Task: estimate the DFT (PBEsol) result for Ni₃As (space group I-4).
Answer: crystal density 9.02 g/cm3, energy above the convex hull of competing phases 33 meV/atom and DOS(E_F) 0.53 per eV per atom

Q: What does Boltzmann equation in r2SCAN+rVV10 give for WFeSi (space group F-43m) (temperature: 300)?
A: The mean phonon thermal conductivity κ_ph at 300 K calculated using r2SCAN with van der Waals corrections is 41.0 W/m·K, the r2SCAN BTE phonon thermal conductivity κ_ph in the direction of poorest heat conduction at 300 K is 40.68 W/m·K, the ratio of κ_L in the most conductive direction to that in the least conductive at 300 K (Boltzmann transport, r²SCAN) is 1.00, the average frequency-normalised phonon linewidth at 300 K (Boltzmann transport, r2SCAN) is 0.30 % and the off-diagonal share of the lattice thermal conductivity at 300 K from r2SCAN Boltzmann transport is 0.17 %.

Q: What does DFT (r2SCAN) give for Cu₆AlSi (space group P-6m2)?
A: The modulus of rigidity is 59 GPa and the Young's modulus E is 158 GPa.

Task: estimate the hybrid DFT (HSE06) result for AgRhS₂ (space group R-3m).
Answer: ΔE_f -0.6 eV atom⁻¹

Task: estimate the DFT-LDA result for Cu₃In (space group Cmcm).
Answer: average volume per atom 13 Å3/atom

Q: What does r2SCAN+rVV10 give for Rb₂NaIn₃Te₆ (space group P-3m1)?
A: The net magnetic moment μ is 0.0 μ_B/atom.

Task: estimate the r2SCAN+rVV10 result for MgAl₂SiP₄ (space group Pmn2₁).
Answer: κ_L along a at 300 K (BTE, r2SCAN) 34.53 W/m·K, lattice thermal cond. κ_latt ∥ b (T = 300 K, r2SCAN, Boltzmann eq.) 34.04 W/m·K, c-axis κ_lat at 300 K from first-principles Boltzmann transport (r²SCAN) 34.81 W/m·K, r2SCAN BTE mean free path Λ_50 at 50% thermal conductivity accumulation at 300 K 245.5 nm, isotropic average of the lattice thermal conductivity tensor at 300 K without isotopic disorder (phonon Boltzmann equation, r2SCAN meta-GGA) 35.05 W/m·K and four-phonon scattering fraction for heat-carrying modes at 300 K from the Boltzmann transport equation with r2SCAN 6.7 %

Q: What does DFT (r2SCAN) give for Ni₃CuP₈ (space group P2/m) (ISPIN = 1)?
A: The average volume per atom is 14 Å3/atom.

Task: estimate the hybrid DFT (HSE06) result for Ca4ZnAl2Si3Te2 (space group R3m).
Answer: ΔE_f -0.8 eV atom⁻¹

Task: estimate the phonons alone in r2SCAN, at 300 K result for Ca₁₂N (space group P-3m1).
Answer: electron mean free path λ at 300 K (r2SCAN) 12.9 nm

Task: estimate the optB86b-vdW result for Cd(ClO₄)₂ (space group P-3).
Answer: average volume per atom 14 Å3/atom

Q: What does r2SCAN+rVV10 give for Na4CoGa3O8 (space group R-3m)?
A: The ΔE_f is -1.9 eV atom⁻¹.